Benchmark for NaCu5S3 (P6322)

Band gap: experiment: 0.49 eV (optical gap, hydrothermally synthesised, diffuse reflectance) | calculated: r2SCAN+rVV10 0.00 eV; r2SCAN meta-GGA 0.00 eV; HSE06 hybrid DFT 0.00 eV; DFT (PBE) 0.00 eV